Zn at the (11-21)[1-100] symmetric tilt grain boundary in hcp Ru, substituting for Ru 3.2 Å from the boundary plane, one solute atom per 0.84 nm² / r²SCAN (remark: this method missed its lab check) / segregation energy ΔE_seg from a bulk Ru substitutional site (negative if bound): -0.16 eV